| compound | case | method | remark | Ir-C distance in the transition state (breaking bond) [Å] | magnitude of the transition state's imaginary frequency (rigid slab) [cm-1] | net Bader charge on the adsorbate in the transition state [e] | zero-point correction to the forward barrier [eV] |
|---|---|---|---|---|---|---|---|
| the reaction Ir(C2H4)2(acac)* → Ir(C2H4)(acac)* + C2H4* on Ir(211) precovered with 7.7 CO per nm² | 1.82 nm² cell, acac: acetylacetonate | rev-vdW-DF2 | DFT didn't follow the whole path | 2.61 | 194 | 0.53 | -0.05 |